First-principles data

- Ta2W3C2N3 [P3m1]: r2SCAN average DOS within approximately ±0.2 eV of the Fermi level 0.197 states/eV per atom
- Ti₃Ni [P4/mmm, no. 123], on the lattice of Zr3Ni: LDA+SOC average DOS within approximately ±0.2 eV of the Fermi level 1.680 states/eV per atom, average Fermi velocity 1.709 10⁵ m/s
- DyRuSi₃ [I4mm, no. 107]: HSE12s (remark: doubtful) average DOS within approximately ±0.2 eV of the Fermi level 0.306 states/eV per atom
- Ti2S [P63/mmc], on the lattice of Ti2Se: r2SCAN average DOS within approximately ±0.2 eV of the Fermi level 0.772 states/eV per atom